DFT results

c-silicon, gold substitutional next to the lithium interstitial, charge 0, spin 1, about C3v symmetry, nucleus: Si with 4 Si at 2.33 to 2.36 Å, 3.8 Å from the atom with the most spin, mean of 3 alike | HSE (remark: the ground state is unsure; the isotropic part lacks core polarization) | A_iso(²⁹Si) -7.66 MHz | ²⁹Si anisotropic hyperfine parameter b (with A∥ = a + 2b) -1.70 MHz
4H-silicon carbide in No. 186, gallium at the silicon position next to scandium at the silicon position, 4H polytype, charge -1, spin 1/2, on the hexagonal site of Si and the quasi-cubic site of Si, about Cs symmetry, nucleus: Si with 4 C at 1.87 to 1.89 Å, 4.51 Å from the atom with the most spin, mean of 2 alike | DD-PBE0 on HSE06 geometries (remark: the isotropic part lacks core polarization) | A_iso(²⁹Si) -3.70 MHz | ²⁹Si anisotropic hyperfine parameter b (with A∥ = a + 2b) -1.96 MHz